Computed values

At the PBEsol level, rhombohedral MgZn4SeTe4 in R3m (at 4 GPa) (remark: without LO-TO splitting) shows a highest phonon wavenumber at q = 0 (without LO–TO splitting) of 325 cm⁻¹.

At the PET-OMAD-S+D3(BJ) (machine-learned potential) level, CaAg2S2 in P-3m1 (remark: without LO-TO splitting) shows a highest phonon wavenumber at q = 0 (without LO–TO splitting) of 273 cm⁻¹.

According to MACE-MPA-0 (machine-learned potential), CaYB2O6 in R-3 (remark: without LO-TO splitting) has a highest phonon wavenumber at q = 0 (without LO–TO splitting) of 1072 cm⁻¹.

At the GFN1-xTB (tight binding) level, monoclinic ZrW2S5Se in Cm (at 6 GPa) (remark: without LO-TO splitting) shows a highest phonon wavenumber at q = 0 (without LO–TO splitting) of 433 cm⁻¹.

At the PBEsol level, trigonal InAl2P2As in P3m1 (remark: without LO-TO splitting) shows a highest phonon wavenumber at q = 0 (without LO–TO splitting) of 417 cm⁻¹.

At the PBEsol level, tetragonal PbSnSe2 in P4/mmm (remark: without LO-TO splitting) shows a highest phonon wavenumber at q = 0 (without LO–TO splitting) of 99 cm⁻¹.

At the r²SCAN+rVV10 level, trigonal Ti2Mo2Se5Te3 in P3m1 (+2% biaxial strain in the (0001) plane) (remark: without LO-TO splitting) shows a highest phonon wavenumber at q = 0 (without LO–TO splitting) of 324 cm⁻¹.

At the PBEsol level, trigonal In3AlAs2Sb2 in P3m1 (remark: without LO-TO splitting) shows a highest phonon wavenumber at q = 0 (without LO–TO splitting) of 327 cm⁻¹.

According to MACE-MPA-0 (machine-learned potential), tetragonal ordered Cd0.8Hg0.2O in I4/m (remark: without LO-TO splitting) has a highest phonon wavenumber at q = 0 (without LO–TO splitting) of 348 cm⁻¹.

According to PET-OMAD-S (machine-learned potential), tetragonal ordered Ga0.6In0.4Bi in I-4m2 (remark: without LO-TO splitting) has a highest phonon wavenumber at q = 0 (without LO–TO splitting) of 173 cm⁻¹.

At the r2SCAN level, hexagonal BaSb in P-6m2 (remark: without LO-TO splitting) shows a highest phonon wavenumber at q = 0 (without LO–TO splitting) of 139 cm⁻¹.

At the SevenNet-0+D3(BJ) (machine-learned potential) level, rhombohedral Rb2AuCl in R-3m (remark: doubtful: it relaxed to a cell whose proportions differ from the given one's by over 8%; without LO-TO splitting) shows a highest phonon wavenumber at q = 0 (without LO–TO splitting) of 113 cm⁻¹.

At the r²SCAN+D3(BJ) level, BaVBiO6 in P312 (remark: without LO-TO splitting) shows a highest phonon wavenumber at q = 0 (without LO–TO splitting) of 676 cm⁻¹.

According to HSE06, Sc2GaAl3 in R-3m (remark: without LO-TO splitting) has a highest phonon wavenumber at q = 0 (without LO–TO splitting) of 452 cm⁻¹.

According to PBEsol, In2GaAsBi2 in I-4m2 (remark: without LO-TO splitting) has a highest phonon wavenumber at q = 0 (without LO–TO splitting) of 193 cm⁻¹.

At the PBEsol level, rhombohedral AlCoF6 in R-3 (remark: without LO-TO splitting) shows a highest phonon wavenumber at q = 0 (without LO–TO splitting) of 641 cm⁻¹.